Calculated properties

Compound  System  Theory  Remark  Ground-state Bader charge of C [e]  C Bader charge (core-hole state, incl. hole charge) [e]
amorphous SiO₂ surface at a coverage of 4.1 Si-CH₃ groups per nm²  surface C atom (bonded to 3 H, and to C of the adsorbate; 1.2 Å below the adsorbate-free surface's top heavy atom) beside reacted tBuCOOH (turned into C6H13O2 (with CH3 from the slab, on Si)), adsorption density 0.69 nm⁻²  r²SCAN on r²SCAN+rVV10 geometries  one small patch, and a learned potential made the glass; other products may be lower  -0.03  -1.14